Calculated properties

When Ba2Pt3IrO12 (C2/m, #12) is calculated with r²SCAN, the magnetic moment per atom is 0.07 μ_B/atom.
When NdMnPO (P4/nmm, #129) is calculated with r²SCAN, the nearest-neighbour bond length d(Nd–O) is 2.33 Å and the nearest-neighbour bond length d(Mn–P) is 2.43 Å.